| Compound | Symmetry | Theory | Remark | Formation energy per atom [eV per atom] |
|---|---|---|---|---|
| GaIn$_3$As$_2$PSb | Cm | r2SCAN+rVV10 | - | -0.29 |
| In4CN2O | I-42m | r2SCAN | - | -0.22 |
| Zn$_2$Cu$_3$Ge | R-3m | SG4 | - | 0.00 |
| Ru$_2$CoAl$_3$ | P4/mmm | RPA@r2SCAN | - | -0.60 |
| Ti$_6$Al$_2$O | P-3m1 | HSE06 | - | -0.91 |
| HRhS$_2$ | Pmn2$_1$ | BEEF-vdW | - | -0.34 |
| Mg$_2$CdHg$_4$S$_7$ | R3m | rev-vdW-DF2 | doubtful: it includes the strain energy of another functional's geometry | -0.64 |
| Zr$_3$C$_2$As | P6$_3$/mmc | LDA | doubtful: it includes the strain energy of another functional's geometry | -1.04 |